Calculated properties

## fluorinated m-HfO2(001) with 7.6 bridging F/nm², O atom (bonded to O and 2 Hf of the surface) of adsorbed atomic O, 0.95 nm⁻² coverage
r2SCAN ΔSCF on r2SCAN+rVV10 geometries results
remark: its lab check passed, but had no case like this; one of several forms of this termination; the surface is metastable, as it has a lower form; less sure, as electrons probably drifted into a level that the hole pulls down
O 1s core-level binding energy (CLBE, from the surface's pre-adsorption vacuum level, aligned to one measured peak): 538.25 eV
E_B(O 1s) − E_B(substrate O 1s): 1.81 eV
O 1s core-level shift from the substrate line (final-state part only): 0.40 eV

## hydroxylated hexagonal La2O3(0001), with 10.0 OH per nm², surface O atom (bonded to 5 La; 3.3 Å below the adsorbate-free surface's top heavy atom) beside reacted Cl2 (split into 2 × Cl (on La)), coverage 0.83 per nm²
HSE06 ΔSCF on r2SCAN+rVV10 geometries results
remark: its lab check passed, but had no case like this; one of several forms of this termination; the surface is metastable, as it has a lower form; other products may be lower; a little less sure, as it converged slowly
O 1s core-level binding energy (CLBE, from the surface's pre-adsorption vacuum level, aligned to one measured peak): 531.67 eV

## hydroxylated α-Al2O3(0001), with 15.3 bridging OH per nm², surface O atom (bonded to 2 Al, and to W of the adsorbate; accepting an H bond from O; level with the adsorbate-free surface's top heavy atom; one of 2 alike) beside the adsorbed product of the step O-H* + O-WF5* → (O)2WF4* + HF (earlier: WF6 binds at O-H and loses F as HF), coverage 0.73 per nm²
r2SCAN ΔSCF on r2SCAN+rVV10 geometries results
remark: its lab check passed, but had no case like this; the product may have lower forms
O 1s core-level binding energy (CLBE, from the surface's pre-adsorption vacuum level, aligned to one measured peak): 534.73 eV
E_B(O 1s) − E_B(substrate O 1s): 0.49 eV
O 1s XPS shift due to initial-state effects, measured from the substrate's own peak: 0.80 eV
O 1s core-level shift from the substrate line (final-state part only): -0.31 eV

## (101) surface of α-cristobalite SiO2 with a single-silanol density of 4.9 nm⁻², surface O atom (bonded to Si, and to Hf of the adsorbate; 0.4 Å below the adsorbate-free surface's top heavy atom) beside the adsorbed product of the step O-Hf(NEtMe)3* + HCOOH → O-Hf(NEtMe)2(O2CH)* + HNEtMe (earlier: Hf(NEtMe)4 binds at O-H and loses NEtMe as HNEtMe), 0.61 nm⁻² coverage
r2SCAN ΔSCF on r2SCAN+rVV10 geometries results
remark: its lab check passed, but had no case like this; the product may have lower forms
O 1s core-level binding energy (CLBE, from the surface's pre-adsorption vacuum level, aligned to one measured peak): 536.78 eV
E_B(O 1s) − E_B(substrate O 1s): -1.19 eV
O 1s XPS shift due to initial-state effects, measured from the substrate's own peak: -0.50 eV
O 1s core-level shift from the substrate line (final-state part only): -0.69 eV

## hydroxylated wurtzite ZnO(0001), with 5.6 bridging OH per nm², O atom (bonded to C; 3.7 Å above the adsorbate-free surface's top heavy atom; one of 3 alike) of intact adsorbed Mo(CO)6, coverage 0.92 per nm²
r2SCAN ΔSCF on r2SCAN+rVV10 geometries results
remark: its lab check passed, but had no case like this; the slab has an unscreened polarization field; the slab's own field lowers the top's lines by roughly 0.2 eV against the substrate's; a bond of the surface opens
O 1s core-level binding energy (CLBE, from the surface's pre-adsorption vacuum level, aligned to one measured peak): 536.29 eV
E_B(O 1s) − E_B(substrate O 1s): 3.01 eV
O 1s XPS shift due to initial-state effects, measured from the substrate's own peak: 2.29 eV

## fluorine-terminated anatase TiO2(101) (5.2 terminal F/nm², 5.2 bridging F/nm²), surface O atom (bonded to 2 Ti; 3.5 Å below the adsorbate-free surface's top heavy atom) beside intact adsorbed acetylacetone (enol), 0.86 nm⁻² coverage
PBEsol ΔSCF on r2SCAN+rVV10 geometries results
remark: its lab check passed, but had no case like this; a bond of the surface opens
O 1s core-level binding energy (CLBE, from the surface's pre-adsorption vacuum level, aligned to one measured peak): 536.95 eV
E_B(O 1s) − E_B(substrate O 1s): -0.31 eV

## OH-terminated β-Ga2O3(010) with 5.8 terminal and 5.8 bridging hydroxyls per nm², surface O atom (bonded to 2 H and Ga; donating 2 H bonds to O; 0.5 Å below the adsorbate-free surface's top heavy atom) beside the adsorbed product of the step O-GaMe2* → O-Ga(CH2)* + CH4 (earlier: GaMe3 binds at O-H and loses Me as CH4), 0.73 nm⁻² coverage
PBEsol ΔSCF on r2SCAN+rVV10 geometries results
remark: its lab check passed, but had no case like this; the product may have lower forms
O 1s core-level binding energy (CLBE, from the surface's pre-adsorption vacuum level, aligned to one measured peak): 537.69 eV
E_B(O 1s) − E_B(substrate O 1s): 1.92 eV

## fluorinated (111) surface of cubic bixbyite Y2O3 with 3.1 bridging F atoms per nm², O atom (in C5H7O2; bonded to C, and to 2 Y of the surface) of reacted acetylacetone (enol) (split into C5H7O2 (on Y) and H (on O)), 0.52 nm⁻² coverage
r2SCAN ΔSCF on r2SCAN+rVV10 geometries results
remark: its lab check passed, but had no case like this; other products may be lower
O 1s core-level binding energy (CLBE, from the surface's pre-adsorption vacuum level, aligned to one measured peak): 536.50 eV
E_B(O 1s) − E_B(substrate O 1s): 2.53 eV
O 1s XPS shift due to initial-state effects, measured from the substrate's own peak: 1.86 eV
O 1s core-level shift from the substrate line (final-state part only): 0.67 eV

## amorphous InGaZnO4 surface with OH at an areal density of 6.9 nm⁻², O atom (in C6H15O3Ti; bonded to C and Ti, and to Ga of the surface) of the adsorbed product of the step O-Ti(OiPr)3* + H2O → O-Ti(OH)(OiPr)2* + iPrOH (earlier: Ti(OiPr)4 binds at O-H and loses OiPr as iPrOH), 0.86 nm⁻² coverage
r2SCAN ΔSCF on r2SCAN+rVV10 geometries results
remark: its lab check passed, but had no case like this; one small patch, and a learned potential made the glass; the surface is metastable, as it has a lower form; the product may have lower forms
O 1s core-level binding energy (CLBE, from the surface's pre-adsorption vacuum level, aligned to one measured peak): 536.52 eV
E_B(O 1s) − E_B(substrate O 1s): 1.97 eV
O 1s XPS shift due to initial-state effects, measured from the substrate's own peak: 1.10 eV
O 1s core-level shift from the substrate line (final-state part only): 0.87 eV